First-principles data

H-terminated Si(111) with one H per top-layer Si atom, etch step (*Si)GeH3 → *SiH + GeH2(g) (GeH2 leaving), 1.15 nm² cell; r2SCAN+rVV10 (remark: this method missed its lab check on barriers; a lower path may exist; the products lie above the transition state; the saddle covers only part of the step); activation barrier: 1.46 eV; overall barrier (largest rise from any state to a later one, desorption included): 2.29 eV
methylated amorphous SiO₂ as a model for SiOCH, with 2.8 Si–CH₃ nm⁻² and 1.4 OH nm⁻², reaction OH* + EtOH → OEt* + H2O (EtOH = ethanol), 1.45 nm² cell; ωB97M-V//r2SCAN+rVV10 (remark: r2SCAN+rVV10 missed its lab check on barriers; one patch of a glass that a learned potential made; the slab may have a lower form); activation barrier (from the adsorbed state): 1.32 eV; transition-state energy (relative to the separated reactants): 0.55 eV
Si₀.₅Ge₀.₅(100)-(2×1) slab with every dimer atom bonded to a single Cl, etch step (*Ge)(*Si)SiCl2 → the surface without it + SiCl2(g) (SiCl2 leaving; once the site has reacted with 1 Cl2), 1.22 nm² cell; HSE06-D3(BJ)//r2SCAN+rVV10 (remark: r2SCAN+rVV10 missed its lab check on barriers; a lower path may exist; includes the strain of a crowded layer; no saddle was found; one random arrangement of the alloy); activation barrier: 2.13 eV; overall barrier (largest rise from any state to a later one, desorption included): 2.13 eV